Calculated properties

We ran DLPNO-CCSD(T)/CBS//B3LYP-D4 plus ωB97M-V/SMD solvation on Zr-N scission by HF at an oxidized Zr nitride surface (aqueous, cluster model ZrF3-NH2) (3 further explicit waters, etchant at 1 mol/L, a path on which the metal first binds the new group) (remark: this method missed its lab check; the change with temperature is unreliable; the metal has fewer neighbors than in many solids, so may react far more easily than its film; the metal may hold too few waters; ωB97M-V's barriers on metals are below measured ones) and found that its base-10 logarithm of the per-bond Eyring rate in s⁻¹ at 80 °C and an etchant concentration of 1 mol L⁻¹ is 6.3.
We ran r2SCAN+rVV10 on the reaction O(g) → O(surface) on rearranged form of bare C54-TiSi2(001), after adsorbing 23.0 O per nm² (1.57 nm² cell) (remark: not checked against measurements; a rebuilt layer, which a real surface needn't reach) and found that its mean reaction energy between zero coverage and this coverage is -7.20 eV.